Crystal, Symmetry, System, Theory, "d_min(As–X) in bulk, X = any neighboring atom, charge state 0 [Å]", Löwdin atomic charge on As in the bulk (q = 0) [e], Relaxation volume Ω_rel in the bulk for charge state 0 [Å^3]
boron nitride (BN), No. 216, "As_N at the perfect screw dislocation, Burgers vector 1/2⟨110⟩, line along ⟨110⟩, lowest core structure found, one defect per 10.2 Å of line", DFT-r2SCAN, 1.82, 0.71, 13.5